According to r2SCAN meta-GGA, L21 Co₂TaGa has a ρ_calc of 11.87 g/cm3, an E_compound − E_competing phases of -112 meV/atom, an atomisation energy per atom of 5.40 eV/atom and a density of states at the Fermi energy of 0.18 per eV per atom.